Calculated properties

aqueous HO₂⁻ oxidizing the Si-Si bond of the silicon model cluster SiH₃-SiH₃, 1 further explicit water, etchant at 1 mol/L, an alternative to the lowest path found, multistep oxidation
functional: LC-ωPBE-D3(BJ)/SMD//B3LYP-D4
remark: this method missed its lab check; with so few waters the barrier may be far off
Δ‡G at 25 °C (greatest increase from the reactants or any preceding local minimum): 73.0 kJ/mol